Simulation summary

Si on C's site near the interface of SiO2 on the polar faces of 4H-SiC, 1.1 Å into the 4H-SiC from interface 1, the Si face, (0001), of 4H-SiC against SiO2, at a site bonded to 4 Si; TASK (remark: one site in one model; one charge is only metastable; the same calculation in HSE06 missed its lab check); Fermi level above the 4H-SiC VBM at which charge states +2 and +1 have equal formation energy: -0.68 eV; Fermi level above the 4H-SiC VBM at which charge states +1 and 0 have equal formation energy: -0.06 eV